low-density amorphous InGaZnO$_{4}$ (5.53 g/cm³), Zn atom (bonded to 4 O; 3.28 Å from the defect) at an O vacancy (charge 0; the missing O was bonded to 1 Ga and 2 Zn; nearest metals Zn at 1.7 Å, Ga at 1.9 Å, Zn at 2.5 Å, Zn at 3.3 Å and Ga at 3.8 Å) by r2SCAN meta-GGA (remark: such values missed their lab check; a learned potential made the glass; it may ionize in a larger cell) => nuclear quadrupole coupling constant C_Q of ⁶⁷Zn 30.0 MHz, quadrupolar asymmetry parameter η$_{Q}$ 0.60